Computed values

formula; symmetry; method; principal EFG component V_zz at the Tl site [×10²¹ V/m²]; asymmetry parameter of the electric field gradient at Tl; principal EFG component V_zz at the Rh site [×10²¹ V/m²]; asymmetry parameter of the electric field gradient at Rh
Tl2Rh2US6; C2/m; r2SCAN; -14.9; 0.16; -1.36; 0.92